Calculated properties

monoclinic Mg2CoN2 [C2/m, monoclinic] by DFT-HSE06 => calculated Eg (direct) 2.33 eV
monoclinic Rb3SmEr2S6 [C2/m, monoclinic] by DFT-HSE06 (remark: 4f levels left out) => calculated Eg (direct) 3.59 eV
rhombohedral RaPtH6 [R-3m, rhombohedral] by DFT-HSE06 => calculated Eg (direct) 4.26 eV, calculated Eg^SOC 3.99 eV, calculated Eg^dir (with SOC) 4.16 eV
Na2CaPd2O6 [C2/m] by DFT-r2SCAN => calculated Eg (direct) 1.53 eV